Calculated properties

PBEsol on HSE06 geometries gives the Ta–Al complex (TaHf–AlHf) in orthorhombic HfO2 (No. 29) (charge +1, spin 1/2, about C1 symmetry, nucleus: Al with 6 O at 1.91 to 1.99 Å, part of the defect, 1.95 Å from the atom with the most spin) (remark: the electron may be partly the host's own; the isotropic part lacks core polarization) an a_iso(²⁷Al) of -22.6 MHz and a ²⁷Al dipolar hyperfine coupling b (A_∥ = a_iso + 2b) of 0.66 MHz.
DFT (r2SCAN) gives tetragonal SiO2 (No. 136) (rutile-type, [001] uniaxial tension, all other stress components relaxed) a lowest vibrational frequency of a small supercell strained 12.5% in tension (rigid translations removed, imaginary shown as negative) of 6.27 THz and a lowest vibrational frequency of a small supercell strained 15% in tension (rigid translations removed, imaginary shown as negative) of 3.02 THz.